Computed values

[ωB97X-D3(BJ)] gaseous CoI, name: cobalt monoiodide: internuclear separation R(Co–I) = 2.402 Å